Calculated properties

Q: What does LDA give for AgIn [P4/mmm, No. 123] ((001) plane strained biaxially by +3.6%)?
A: The lowest optical phonon at the zone centre (negative if imaginary) is 82.86 cm⁻¹.